{"compound": "amorphous HfAl2O5", "system": "one He atom, at one cell's lowest site, centred 2.37 Å from the nearest atom of the undisturbed glass, closest contact He to O 2.41 Å", "method": "rev-vdW-DF2 on r²SCAN+rVV10 geometries", "remark": "not checked against measurements; a learned potential made the glass", "E_sol (vs. free gas, < 0 if bound) [eV]": 0.34}